DFT results

monoclinic CsMgMnCl₆ (space group #5)
functional: r²SCAN+U+rVV10
Vzz at the Cs nucleus: -8.03 ×10²¹ V/m²
cesium electric field gradient (EFG) asymmetry parameter: 0.17
magnitude of e²qQ/h at the Cs site: 0.666 MHz
Cs NQR frequency ν_NQR (highest line): 0.142 MHz
Vzz at the Mg nucleus: -0.68 ×10²¹ V/m²
magnesium electric field gradient (EFG) asymmetry parameter: 0.95

trigonal U₂H₂IBr₃ (space group #156)
functional: r²SCAN+rVV10
Vzz at the I nucleus: 9.79 ×10²¹ V/m²
iodine electric field gradient (EFG) asymmetry parameter: 0.00
magnitude of e²qQ/h at the I site: 163 MHz
I NQR frequency ν_NQR (highest line): 48.9 MHz

monoclinic Ni₃SnS₄ (space group #5)
functional: r²SCAN
Vzz at the Sn nucleus: 1.06 ×10²¹ V/m²
tin electric field gradient (EFG) asymmetry parameter: 0.94

hexagonal YTiB₄ (space group #191)
functional: r²SCAN
Vzz at the B nucleus: 0.35 ×10²¹ V/m²
boron electric field gradient (EFG) asymmetry parameter: 0.00
magnitude of e²qQ/h at the B site: 0.342 MHz
B NQR frequency ν_NQR (highest line): 0.171 MHz